DFT results

We ran PBEsol on Cd5Hg3Se6Te2 (R3m) (+0.75% uniaxial strain along [1-100]) and found that its strain energy is 0.157 meV per atom and its longitudinal stress in uniaxial tension (+) or compression (−) is 0.261 GPa.
We ran PBEsol on PbCdSSe (P2/m) and found that its ΔEf is -0.46 eV/atom.